* amorphous In-Ga oxide (In:Ga = 1:1), O atom (bonded to 2 In and 2 Ga at 1.87 to 2.56 Å), defect-free, quenched sample 5: r²SCAN with semicore states (remark: such values missed their lab check; a learned potential made the glass; the sign means little, as η is near 1) ¹⁷O quadrupolar coupling constant C_Q -2.95 MHz
* indium gallium oxide (amorphous, 1 In per 5 Ga), O atom (bonded to 1 In and 2 Ga; 2.92 Å from the defect) at interstitial H (charge -1; as H on metal; nearest metals Ga at 1.5 Å, Ga at 3.0 Å, Ga at 3.0 Å, Ga at 3.2 Å and Ga at 3.3 Å): LAK on r²SCAN geometries (remark: such values missed their lab check; a learned potential made the glass; usually not the lowest form at this charge) ¹⁷O quadrupolar coupling constant C_Q 4.23 MHz
* amorphous mixed oxide of indium, gallium and zinc in the atomic proportions 2:3:1, O atom (bonded to 1 In and 2 Ga; 3.04 Å from the defect) at interstitial H (charge -1; as a hydroxyl; nearest metals Ga at 2.6 Å, Ga at 2.6 Å, Ga at 2.8 Å, Ga at 3.4 Å and Zn at 3.4 Å): LAK on r²SCAN geometries (remark: such values missed their lab check; a learned potential made the glass; it may ionize in a larger cell; metals trap two of the electrons, and in HSE06 such forms are almost never as stable as charge +1) ¹⁷O quadrupolar coupling constant C_Q 4.73 MHz
* amorphous In-Ga oxide (In:Ga = 1:2), O atom (bonded to 3 Ga; 2.95 Å from the defect) at an O vacancy (charge 0; the missing O was bonded to 1 In and 3 Ga; nearest metals Ga at 1.6 Å, Ga at 1.7 Å, Ga at 2.3 Å, In at 2.7 Å and Ga at 3.2 Å): LAK on r²SCAN geometries (remark: such values missed their lab check; a learned potential made the glass) ¹⁷O quadrupolar coupling constant C_Q 5.24 MHz
* gallium zinc oxide (amorphous, 5 Ga per 1 Zn), O atom (bonded to 2 Ga and 1 Zn; 2.39 Å from the defect) at interstitial H (charge +1; as a hydroxyl; nearest metals Ga at 2.4 Å, Ga at 2.4 Å, Ga at 2.4 Å, Ga at 2.5 Å and Ga at 2.9 Å): HSE06 on r²SCAN geometries (remark: such values missed their lab check; a learned potential made the glass) ¹⁷O quadrupolar coupling constant C_Q 5.85 MHz
* amorphous mixed oxide of indium, gallium and zinc in the atomic proportions 2:1:2, O atom (bonded to 2 In, 1 Ga and 1 Zn at 1.87 to 2.38 Å), undefected host, quenched structure no. 5: r²SCAN with semicore states (remark: such values missed their lab check; a learned potential made the glass) ¹⁷O quadrupolar coupling constant C_Q 3.56 MHz
* amorphous In-Zn oxide (In:Zn = 1:5), O atom (bonded to 4 Zn; 3.85 Å from the defect) at an O vacancy holding two H (charge +2; as one H on metal and a hydroxyl; the missing O was bonded to 2 In and 2 Zn; nearest metals Zn at 1.8 Å, In at 2.4 Å, In at 2.4 Å, Zn at 2.8 Å and Zn at 3.6 Å): LAK on r²SCAN geometries (remark: such values missed their lab check; a learned potential made the glass) ¹⁷O quadrupolar coupling constant C_Q 5.00 MHz
* gallium zinc oxide (amorphous, 1 Ga per 2 Zn), O atom (bonded to 1 Ga and 3 Zn; 3.38 Å from the defect) at an O vacancy holding one H (charge +1; as H on metal; the missing O was bonded to 1 Ga and 2 Zn; nearest metals Ga at 1.8 Å, Zn at 1.9 Å, Zn at 2.6 Å, Zn at 3.4 Å and Ga at 3.4 Å): DFT (r2SCAN) (remark: such values missed their lab check; a learned potential made the glass) ¹⁷O quadrupolar coupling constant C_Q -1.52 MHz, ηQ 0.48
* amorphous In-Ga-Zn oxide (In:Ga:Zn = 1:4:1), O atom (bonded to 1 In and 2 Ga; 2.76 Å from the defect) at an O vacancy holding two H (charge 0; as two H on metals; the missing O was bonded to 1 In, 1 Ga and 1 Zn; nearest metals Zn at 2.1 Å, Ga at 2.2 Å, In at 2.6 Å, Ga at 2.8 Å and Zn at 3.1 Å): LAK on r²SCAN geometries (remark: such values missed their lab check; a learned potential made the glass) ¹⁷O quadrupolar coupling constant C_Q 4.79 MHz
* amorphous mixed oxide of indium, gallium and zinc in the atomic proportions 3:1:1, O atom (bonded to 3 In; 2.44 Å from the defect) at interstitial H (charge -1; as H on metal; nearest metals Zn at 1.6 Å, In at 1.9 Å, In at 2.3 Å, Zn at 3.0 Å and Zn at 3.5 Å): HSE06 on r²SCAN geometries (remark: such values missed their lab check; a learned potential made the glass; usually not the lowest form at this charge) ¹⁷O quadrupolar coupling constant C_Q 3.89 MHz
* amorphous mixed oxide of indium, gallium and zinc in the atomic proportions 1:1:4, O atom (bonded to 2 In, 1 Ga and 1 Zn; 3.54 Å from the defect) at an O vacancy with one H 4.2 Å away (charge -1; as H on metal; the missing O was bonded to 1 In and 3 Zn; the metals nearest to the vacant site are Ga at 1.5 Å, In at 1.8 Å, Zn at 2.5 Å, Zn at 2.6 Å and Zn at 3.3 Å): DFT (r2SCAN) (remark: such values missed their lab check; a learned potential made the glass; metals trap two of the electrons, and in HSE06 such forms are almost never as stable as charge +1) ¹⁷O quadrupolar coupling constant C_Q 2.70 MHz, ηQ 0.71
* amorphous form of InGaZnO4, O atom (bonded to 2 Ga and 1 Zn; 2.92 Å from the defect) at an O vacancy (charge +2; the missing O was bonded to 4 Zn; nearest metals Zn at 2.3 Å, Zn at 2.4 Å, Zn at 2.4 Å, Zn at 3.3 Å and Zn at 3.4 Å): HSE06 on r²SCAN geometries (remark: such values missed their lab check; a learned potential made the glass) ¹⁷O quadrupolar coupling constant C_Q 5.19 MHz
* amorphous mixed oxide of indium, gallium and zinc in the atomic proportions 3:2:1, O atom (bonded to 3 In; 3.19 Å from the defect) at interstitial H (charge -1; as a hydroxyl; nearest metals Ga at 2.4 Å, In at 2.8 Å, Zn at 2.9 Å, Zn at 3.0 Å and Ga at 3.6 Å): HSE06 on r²SCAN geometries (remark: such values missed their lab check; a learned potential made the glass; it may ionize in a larger cell; metals trap two of the electrons, and in HSE06 such forms are almost never as stable as charge +1; includes a lasting rearrangement of the glass) ¹⁷O quadrupolar coupling constant C_Q 5.60 MHz
* indium zinc oxide (amorphous, 1 In per 1 Zn), O atom (bonded to 2 In and 1 Zn; to 3 In and 1 Zn without the defect; 3.25 Å from the defect) at an O vacancy with one H 2.3 Å away (charge -1; as H on metal; the missing O was bonded to 1 In and 3 Zn; the metals nearest to the vacant site are In at 1.9 Å, Zn at 2.0 Å, Zn at 2.2 Å, Zn at 2.2 Å and In at 3.0 Å): LAK on r²SCAN geometries (remark: such values missed their lab check; a learned potential made the glass; it may ionize in a larger cell; metals trap two of the electrons, and in HSE06 such forms are almost never as stable as charge +1) ¹⁷O quadrupolar coupling constant C_Q 3.88 MHz
* indium gallium oxide (amorphous, 2 In per 1 Ga), O atom (bonded to 2 In and 1 Ga; 3.10 Å from the defect) at an O vacancy (charge +2; the missing O was bonded to 4 In; nearest metals In at 2.3 Å, In at 2.4 Å, In at 2.5 Å, In at 2.8 Å and In at 3.0 Å): HSE06 on r²SCAN geometries (remark: such values missed their lab check; a learned potential made the glass) ¹⁷O quadrupolar coupling constant C_Q 5.94 MHz
* amorphous In-Ga-Zn oxide (In:Ga:Zn = 2:1:1), O atom (bonded to 1 In, 1 Ga and 1 Zn; to 1 In, 1 Ga and 2 Zn without the defect; 2.63 Å from the defect) at an O vacancy (charge +2; the missing O was bonded to 3 In and 1 Zn; nearest metals In at 2.2 Å, In at 2.4 Å, In at 2.4 Å, Zn at 2.9 Å and Ga at 3.5 Å): LAK on r²SCAN geometries (remark: such values missed their lab check; a learned potential made the glass; includes a lasting rearrangement of the glass) ¹⁷O quadrupolar coupling constant C_Q 4.86 MHz